DFT results

Formula	Symmetry	Method	Result
Nb2CoAu	P4/mmm, #123	r2SCAN meta-GGA	plasma frequency 5.19 eV; rms Fermi velocity 4.58 ×10⁵ m/s; resistivity times mean free path 9.37 ×10⁻¹⁶ Ω m²; lowest plasma frequency 3.97 eV; highest plasma frequency 5.71 eV; resistivity times mean free path along best axis 7.77 ×10⁻¹⁶ Ω m²
Rh2Ga	Pnma, #62	r2SCAN meta-GGA	electrons per atom (filled shells, Rh 4d) 8.3; band centre from the Fermi level (filled shells, Rh 4d) -2.55 eV; electrons per atom (filled shells, Ga 4s) 1.1; band centre from the Fermi level (filled shells, Ga 4s) -7.33 eV; electrons per atom (filled shells, Ga 4p) 2.1; band centre from the Fermi level (filled shells, Ga 4p) -3.89 eV
HgAs2O6	P-31m, #162	r2SCAN meta-GGA	mean Bader basin volume (Hg) 17.8 Å³; mean Bader basin volume (As) 5.9 Å³; mean Bader basin volume (O) 12.3 Å³
MgRh2Sb	P4/mmm, #123	r2SCAN meta-GGA	absorption of a small sphere in water (400 to 700 nm) 17 μm²/μm³; absorption of a small sphere in water (700 to 1350 nm) 6.1 μm²/μm³